Formula	Symmetry	Case	Functional	Remark	Result
GaB2N2As	P3m1, no. 156	-	SevenNet-l3i5 (machine-learned potential)	-	E_form -0.06 eV per atom
TaSiC2	P3m1, no. 156	biaxially strained by +1% in the (0001) plane	GGA-PBEsol	-	electronic density of states near the Fermi level (within about 0.4 eV) 0.296 states/eV per atom; strain energy 2.473 meV atom⁻¹; average in-plane normal stress (+ tensile, − compressive) 3.706 GPa
Cr3Pt	P63/mmc, no. 194	-	SevenNet-l3i5 (machine-learned potential)	-	E_form -0.08 eV per atom
ReRu2Si	Fm-3m, no. 225	-	GGA-PBE	-	electronic density of states near the Fermi level (within about 0.2 eV) 1.362 states/eV per atom; average Fermi velocity 2.403 10⁵ m/s; spin polarisation near the Fermi level 35.62 %; maximum local spin moment 0.481 μB
SnGe	Pmm2, no. 25	-	GGA-PBE	-	cell volume per atom 29.9 Å³/atom
W4Mo3	Fmm2, no. 42	-	PET-OMAD-S (machine-learned potential)	-	lowest Γ-point phonon frequency excluding acoustic modes (imaginary reported as negative) 54.20 cm-1
ZrTiS4	P-3m1	+1.2% biaxial strain in the (0001) plane	PBE+D3(BJ)	without LO-TO splitting	top zone-centre optical mode 358 cm-1
Cd2SnS2Se	P3m1, no. 156	-	PET-OMAD-S (machine-learned potential)	without LO-TO splitting	top zone-centre optical mode 255 cm-1
high-temperature clinoenstatite (MgSiO3)	C2/c	-	GGA-PBEsol	-	shortest Mg–X distance (X any atom) 2.007 Å
GaIn2BN4	Cm, no. 8	-	HSE06@PBE	-	computed Eg 1.26 eV
Fe6CuNi	P4/mmm	-	MACE-MPA-0 (machine-learned potential)	-	compression modulus 171 GPa
Fe5Pt2Ni3	P2/m, no. 10	at p = 4 GPa	r²SCAN	-	magnetic moment per atom 1.72 μ_B/atom
Mo3Sb2	R-3m, no. 166	-	MACE-MPA-0 (machine-learned potential)	-	G_Hill 30.82 GPa; Young's modulus (Voigt–Reuss–Hill average) 83.37 GPa; elastic tensor component C11 134.4 GPa; elastic tensor component C12 70.65 GPa; elastic tensor component C13 71.34 GPa; elastic tensor component C33 153.6 GPa
SnSi11	C222, no. 21	-	GGA-PBEsol	-	E_form 0.22 eV per atom
HfZr2N3	I4/mmm, no. 139	-	PET-MAD-S 1.6 (machine-learned potential)	-	E_form -1.96 eV per atom
Ga2Ta3	P4/mbm, no. 127	-	GGA-PBEsol	-	E_form -0.32 eV per atom